Computed values

r2SCAN gives PdPtCu (#156) a shear modulus of elasticity of 68 GPa and an elastic modulus of 185 GPa.